At the HSE level, the lithium vanadium sulfide Li3VS4 (I-42m) shows a theoretical least direct gap of 2.80 eV.

At the GGA-PBEsol level, the neutral Pd vacancy (V_{Pd}) in intermetallic LaPdPt2 (R-3m) (palladium chemical potential at its upper limit) shows a defect formation energy of 1.27 eV.

According to r²SCAN, the copper titanium nitride CuTi8N7 (P4_332) has a volume of 10.1 Å³/atom.

According to r²SCAN, LiGdSi2N4 (I-4) has a density of 5.14 g/cm³, an energy above competing phases of 37 meV/atom and a cohesive energy of 5.66 eV/atom.